Ta3B2 (P4/mbm): theory against experiment

Lattice constant c
- calculated, GGA-PBEsol: 3.269 Å
- calculated, r²SCAN: 3.288 Å
- calculated, GGA-PBE: 3.299 Å
- experiment: 3.286 Å (tetragonal, U3Si2 type)

Lattice constant a
- calculated, GGA-PBEsol: 6.159 Å
- calculated, r²SCAN: 6.183 Å
- calculated, GGA-PBE: 6.206 Å
- experiment: 6.184 Å (tetragonal, U3Si2 type)

Density
- calculated, GGA-PBEsol: 15.12 g/cm³
- calculated, GGA-PBE: 14.75 g/cm³
- calculated, r²SCAN+rVV10: 15.01 g/cm³
- calculated, r²SCAN: 14.92 g/cm³
- calculated, LDA: 15.46 g/cm³
- experiment: 14.923 g/cm³ (X-ray density)